DFT results

C10H10Br2N6O2Zn (P21/m) by r2SCAN+rVV10 => E_f -0.27 eV/atom
SrNbO3 (Cmcm) by r2SCAN => E_f -3.01 eV/atom
cubic intermetallic PuRu2 (Fd-3m, No. 227) by r2SCAN => E_f -0.20 eV/atom
monoclinic intermetallic CoNi4Ir2 (C2/m, No. 12) by r2SCAN => E_f 0.01 eV/atom
K3Ag2SnCl9 (P-3m1) by r2SCAN+rVV10 => E_f -1.49 eV/atom
monoclinic radium actinium silver sulfide (RaAcAgS3) (C2/m, No. 12) by r2SCAN+rVV10 => E_f -1.85 eV/atom
monoclinic protactinium zirconium nitride (PaZrN3) (C2/m, No. 12) by r2SCAN => E_f -1.83 eV/atom
tetragonal barium silver osmium oxide (Ba2AgOsO6) (I4/m, No. 87) by r2SCAN => E_f -1.87 eV/atom